Calculated properties

Within DFT-HSE06, substitutional Al on the Hf site neighboring substitutional Ti on the Hf site in polar orthorhombic hafnium dioxide (Pca21) (charge 0, spin 1/2, about C1 symmetry, nucleus: Ti with 7 O at 1.84 to 2.70 Å, part of the defect, 2.7 Å from the atom with the most spin) (remark: not checked against measurements; a lower, rearranged state exists; the electron may be partly the host's own) is found to have a quadrupole coupling constant eQV_zz/h for titanium-47 of 45.6 MHz and an asymmetry parameter η of 0.42.